According to r2SCAN, tetragonal SnMg₂SiAs₄ (I4̄) has a bulk modulus of 60 GPa.
At the TM level, the (001) surface of YWN3 (C2/c) (11.6 Å film) shows an electron affinity of 3.81 eV.
At the SevenNet-l3i5 (machine-learned potential) level, a neutral Te antisite on the S site in hexagonal GaInSTe (P6̄m2) (vs. pure elements, 32 atoms/cell) (remark: doubtful: it includes the strain energy of another functional's geometry) shows a formation energy of 0.32 eV.
According to HISS, the (110) surface plane of monoclinic Bi₅Ga₂Ba₅ (C2/m) (13.4-Å-thick slab) (remark: doubtful: it includes the strain energy of another functional's geometry) has a surface energy of 0.49 J/m2.
According to rMS-RPBEl, triclinic Au₃AgTa₈ (P1) has a density of states within about 0.4 eV of the Fermi level of 0.787 states/eV per atom.
According to r²SCAN+D3(BJ), a neutral Zn-site vacancy in tetragonal ZnPdYGe₂ (I4̄m2) (vs. pure elements, 25 atoms/cell) (remark: doubtful: it includes the strain energy of another functional's geometry) has a formation energy of 0.44 eV.
At the r2SCAN level, orthorhombic Al₁₀Pt₂WMoNb₂ (Fmm2) shows a density of 7.650 g/cm³, a mean distance to the nearest neighbour of 2.654 Å, a lattice constant a of 7.413 Å, a lattice constant b of 7.558 Å, a lattice constant c of 17.44 Å and a mean distance from Mo to its 12 nearest neighbours of 2.784 Å.
At the r2SCAN level, Ca4MoW2SeO16 (P2) shows a formation energy of -2.60 eV/atom.
At the LDA level, a neutral Cr-on-Si antisite in CrSi2 (Fddd) (36-atom cell) shows a net spin moment of the cell of 2.054 μB and a largest spin moment on one atom of 1.868 μB.
According to r2SCAN, BaMg2PtAu (Fmm2) has a volume of 23.9 Å³/atom.
At the HISS level, the (112̄0) surface plane of hexagonal CdCaPH (P6₃mc) (6.3-Å-thick slab) (remark: doubtful: it includes the strain energy of another functional's geometry) shows a surface energy of 0.76 J/m2.
At the DSH level, Sc6GaN7 (I4/mmm) shows a calculated widest gap near the Fermi level of 1.268 eV and a calculated gap between filled and empty levels of 1.268 eV.
At the PBEsol+DMFT level, the (001) surface plane of tetragonal CoHf₂N₂ (I4/mmm) (5.8-Å-thick slab) shows a largest lasting moment of a d shell in the paramagnet of 0.599 μB, a largest instantaneous moment of a d shell of 1.480 μB and a mass enhancement of the quasiparticles of 2.047.
According to vdW-DF-C09, a neutral Cu interstitial in orthorhombic CuAsSe (Pnma) (24 atoms per supercell) has a density of states within about 0.4 eV of the Fermi level of 0.186 states/eV per atom.
At the LDA level, the (110) surface of HgSb2 (I41/amd) (4.1 Å film) shows a calculated band gap of 0.56 eV.
According to r2SCAN, a neutral C interstitial in monoclinic Si₄CGe₃ (C2) (64 atoms per supercell) has a largest shift of a host atom of 0.683 Å.
According to r²SCAN+rVV10, the (101) surface plane of tetragonal Al₅Ni₃Pt₂ (P4/mmm) (8.7-Å-thick slab) has a surface energy of 2.44 J/m2.
At the HSE06 level, the (100) surface of MgBiS2Br (C2/m) (18.9 Å film) shows a calculated band gap of 2.08 eV.
According to PBEsol, a substitutional Ga impurity at the Ge site in tetragonal Cd₂SrGe₂ (I4/mmm) (substituted fraction x = 1/10) has a density of states within about 0.4 eV of the Fermi level of 0.341 states/eV per atom.
According to r2SCAN, a neutral Ta vacancy (site 1 of 3) in Hf3Ta4NbC8 (P2/m) (32-atom cell, from the pure elements) has a formation energy of 5.73 eV.
According to PBEsol, monoclinic ScY₂LaO₆ (Cm) has a lowest optical phonon at the zone centre (negative if imaginary) of 77.76 cm⁻¹.
According to HISS, tetragonal TiSc₄N₄ (I4/m) has a calculated band gap of 0.00 eV.
At the MACE-MPA-0 (machine-learned potential) level, a substitutional Pt impurity at the Rh site in tetragonal Rh₂ScSi₂ (I4/mmm) (substituted fraction x = 1/10) shows a substitution energy of 0.17 eV.
At the r2SCAN level, a neutral N vacancy (next to 2 Ga and 2 In) in InGa4N5 (Imm2) (30-atom cell, from the pure elements) shows a formation energy of 2.64 eV.